DFT results

Q: What does r2SCAN give for Mn3Ge in #221 (under uniaxial strain of -1.5% in the [001] direction) (remark: doubtful)?
A: The volume is 13.5 Å³/atom.